Task: estimate the r2SCAN meta-GGA result for Sr6PaO8 in Fm-3m.
Answer: Pa 6d electron count per atom (filled states) 1.6, occupied Pa 6d band center relative to the valence band maximum -6.04 eV, Pa 5f electron count per atom (filled states) 1.9, occupied Pa 5f band center relative to the valence band maximum -2.69 eV, O 2p electron count per atom (filled states) 5.2 and occupied O 2p band center relative to the valence band maximum -5.12 eV

Q: What does r2SCAN meta-GGA give for Sn2P3O10 in P21/m?
A: The Sn 5s electron count per atom (filled states) is 1.4, the barycentre of the filled part of the Sn 5s band referenced to the Fermi energy is -5.32 eV, the Sn 5p electron count per atom (filled states) is 1.1, the barycentre of the filled part of the Sn 5p band referenced to the Fermi energy is -5.76 eV, the P 3p electron count per atom (filled states) is 1.0 and the barycentre of the filled part of the P 3p band referenced to the Fermi energy is -7.41 eV.